Calculated properties

- wurtzite AlN in P6₃mc, No. 186, hafnium-vacancy pair (Hf_Al–V_N), net spin 2 μB at charge 0 and 1 μB at charge -1: DD-r²SCAN (remark: such values missed their lab check) vertical emission energy if radiative (electron capture at charge 0) 1.06 eV, vertical photoionization energy (electron release from charge -1) 2.49 eV, vertical emission energy if radiative (hole capture at charge -1) 4.15 eV, vertical photoionization energy (hole release from charge 0) 5.59 eV
- short-circuited capacitor of tetragonal P4mm PbTiO₃ (001) between a SrO-terminated SrRuO₃(001) bottom electrode and an Ag(001) top electrode, 17 cation planes thick, ending in TiO2, cubic perovskite SrRuO3 and fcc Ag strained to fit the film, abrupt single-domain model, polarized away from the top interface, reached by spontaneous reversal from the opposite polarity: RPBE on r²SCAN+rVV10 geometries (remark: not checked against measurements; the top electrode is strained by up to 5.0%; sensitive to the k-mesh; carriers spilled into the film in r2SCAN+rVV10, so barriers and fields reflect a pinned band edge, not the interface) out-of-plane electric field in the film (negative if it opposes the polarization) -3.4 MV/cm
- hydroxylated monoclinic ZrO2(001), with 7.5 bridging OH per nm², band of the O-H stretch of hydrogen-bonded OH bonded to two Zr (the higher in wavenumber of 2 such; one mode per cell) at the reacting site after the step O-H* + MoO2Cl2 → O-MoO2Cl* + HCl, 1.1 nm² cell: rev-vdW-DF2 (remark: the product may have lower forms) mean length of the stretching bonds 0.994 Å
- substitutional W on the Si sublattice at the Σ5 (310)/[001] STGB in fluorite CoSi₂, most stable site, one solute atom per 0.89 nm²: r²SCAN shortest W-Si distance from the solute 2.44 Å, shortest W-Co distance from the solute 2.56 Å, Bader charge of the W solute 0.50 e, Hirshfeld magnetic moment of the W solute 0.00 μB, Voronoi volume of the W solute 14.1 Å³